First-principles data

compound	space group	functional	remark	mixing enthalpy with respect to C2 Zn5S3Se2 and C2 Zn5S3Te2 [meV/atom]
ordered ZnS0.6Te0.2Se0.2	P1	PBEsol+D3(BJ)	doubtful: it includes the strain energy of another functional's geometry	3.355